Compound & Space group & Case & Functional & Result \\
\hline
TiMoS$_{4}$ & P-6m2, no. 187 & - & DFT (LDA) & formation energy -1.20 eV per atom \\
HfV2TiSi8 & Cm & - & r2SCAN+rVV10 & computed band gap 0.00 eV \\
MgZnO2 & P4/mmm & -3% uniaxial strain along [110] & PET-OMat-S (machine-learned potential) & energy relative to the unstrained cell 5.054 meV/atom; uniaxial stress, positive in tension -5.640 GPa \\
AgCu$_{2}$Sn & P-6m2, no. 187 & biaxially strained by -1.6% in the (0001) plane & rSCAN & density of states within about 0.2 eV of the Fermi level 0.404 states/eV per atom; mean Fermi velocity 10.02 10⁵ m/s \\
anduoite (ruthenium diarsenide) & - & uniaxial [010] strain of +1.5%, laterally clamped & DFT-PBEsol & mean electron effective mass 0.74 electron masses \\
antimony & Pm-3m, no. 221 & - & PBEsol+D3(BJ) & mean Fermi velocity 16.10 10⁵ m/s \\
TiWAl$_{2}$Ru$_{2}$ & Imm2, no. 44 & in the TiWAl$_{2}$Co$_{2}$ lattice & DFT-PBE & density of states within about 0.2 eV of the Fermi level 1.012 states/eV per atom \\
Ti$_{2}$CSn MAX phase & - & - & PET-MAD-S 1.6 (machine-learned potential) & volume 15.0 Å³ per atom \\